- MgSnSe2 [R-3m, rhombohedral]: mTASK calculated bandgap 1.2 eV
- Sr2CaZr3N6 [C2/m]: PBEsol cell volume per atom 14 A^3/atom
- ScIrNiIn [F-43m, cubic]: HSE06 (remark: without LO-TO splitting) ω_max(Γ) 248 cm-1
- AgGeP [R3m, rhombohedral]: r2SCAN (remark: without LO-TO splitting) ω_max(Γ) 428 cm-1
- aluminium monoxycarbide [R-3m, rhombohedral], +2.25% biaxial strain in the (10-10) plane: PBE0 calculated lowest direct bandgap 2.156 eV
- ZrPdAuAl [Imm2, orthorhombic]: PBEsol electronic density of states near the Fermi level (within about 0.4 eV) 0.455 states/eV per atom, highest Gamma-point phonon wavenumber of the calculated cell 241.2 cm-1
- Mn3Co4Pb [I4/mmm, tetragonal]: PBEsol net magnetization 1.6 μ_B/atom
- PbCd3S4 [Cm, monoclinic], on the lattice of PbCd3Se4: r2SCANh calculated bandgap 1.9 eV
- Ba4Cd2Bi3As [Cm]: HSE06 cell volume per atom 38 A^3/atom
- full-Heusler TaFe2Al, +0.8% biaxial strain in the (110) plane: PBEsol+DMFT largest persistent d-electron local moment in the paramagnet 0.000 μB, max. d-shell μ_inst 1.625 μB
- SrZrAs2O8 [C2/m, monoclinic], at 8 GPa: r2SCAN lowest zone-center optical phonon frequency (negative if imaginary) -66.17 cm-1, relative permittivity εr (electronic contribution, averaged over directions) 3.350, directionally averaged long-wavelength refractive index 1.830
- tetragonal bismuth(III) oxybromide: HLE17 calculated bandgap 3.0 eV [experiment: band gap = 2.8 eV]